DFT results

With DD-RSH-CAM, we obtain for monoclinic C6H4S4 (#14) (at 6 GPa) a computed electronic band gap of 2.1 eV. With r2SCAN, we obtain for hexagonal VPtAl (#194) a formation enthalpy of -0.7 eV/atom. With revTPSS, we obtain for CrPt6Tl (P4/mmm) an atomic volume of 15 A^3/atom. With PBEsol, we obtain for tetragonal NiCu4 (#84) (at 8 GPa) an atomic volume of 11 A^3/atom. With v2-sregTM, we obtain for tetragonal Fe4TiSi3 (#123) (under biaxial strain of +2% in the (001) plane) a density of states within about 0.2 eV of the Fermi energy of 0.146 states/eV per atom. Calculations on monoclinic Ge2BiSbSe6 (#8) with LDA yield a computed electronic band gap of 0.0 eV. Calculations on FeCo6Pt7 (C2/m) (+2% biaxial strain in the (001) plane) with PBEsol yield a lattice constant a of 8.416 Å, a unit-cell parameter b of 3.836 Å, a lattice parameter c of 11.64 Å, a volumetric mass density of 15.86 g cm⁻³, an avg. NN distance r_NN of 2.599 Å and a minimum first-shell distance around Co of 2.596 Å. Calculations on orthorhombic cesium lead tribromide (#62) with rSCAN yield a photon energy at which the absorption coefficient reaches 10 μm⁻¹ of 4.157 eV, a reflectance R at λ = 589 nm of 12.61 %, a real refractive index (589 nm) of 2.101, an Im(ñ) at 589 nm of 0.000, a real refractive index (193 nm) of 1.206 and an Im(ñ) at 193 nm of 1.487. With r2SCAN, we obtain for monoclinic ordered Ge0.5Sn0.5S0.75Te0.25 (#8) a computed E_g (direct) of 0.329 eV. Calculations on hexagonal carbon disulphide (#194) with HSE06 yield a density of states within about 0.2 eV of the Fermi energy of 0.396 states/eV per atom. With SevenNet-l3i5 (machine-learned potential), we obtain for TaIr2 (Fd-3m) a lowest zone-center optical phonon frequency (negative if imaginary) of -77.25 1/cm. With HSE06, we obtain for monoclinic PdSBr (#12) a computed electronic band gap of 1.4 eV. Calculations on monoclinic manganese iodide (#12) with LDA yield a max. atomic spin moment m_s of 4.707 μB. Experiment gives MnI2 (trigonal, P-3m1) an ordered moment of 4.6 μB (for Mn, 1.3 K). With PBEsol, we obtain for trigonal NiRuF6 (#149) (uniaxial [1-100] strain of -3%, laterally clamped) a net magnetic moment μ of 0.5 Bohr magnetons per atom. With HSE06, we obtain for La3Mg4Lu (P4/mmm) (+1.5% biaxial strain in the (001) plane) a density of states within about 0.2 eV of the Fermi energy of 0.981 states/eV per atom, a strain energy of 1.956 meV per atom and an average in-plane stress (tensile positive) of 0.589 GPa. Calculations on monoclinic LuInCl2Br4 (#5) with rev-vdW-DF2 yield an atomic volume of 31 A^3/atom. Calculations on Ti4BC (Imma) with PBEsol yield an atomic volume of 14 A^3/atom. Calculations on tetragonal HfMn2As2 (#139) (keeping the HfMn2P2 lattice) with r2SCAN yield a bulk modulus B_0 of 320 GPa. Calculations on monoclinic C6H2Cl2O4 (#14) with HSE12s yield a computed electronic band gap of 1.9 eV. With PBEsol, we obtain for trigonal ordered Mg0.5Zn1.5BeTe3 (#156) (remark: doubtful) an effective mass of electrons of 0.15 m_0. Calculations on monoclinic TaNb2Co2Al7 (#8) with PET-OMat-S (machine-learned potential) yield an atomic volume of 15 A^3/atom. Calculations on S (C2/c) (at 6 GPa) with LC-ωPBE yield a computed electronic band gap of 6.7 eV. Experiment gives S (Fddd) at ambient pressure a band gap of 2.5 eV. With LAK, we obtain for monoclinic silver tantalate (#12) a 50th-percentile optical transition energy of 7.825 eV. Calculations on monoclinic InSbSTe2 (#8) with HSE06 yield a density of states within about 0.2 eV of the Fermi energy of 0.362 states/eV per atom.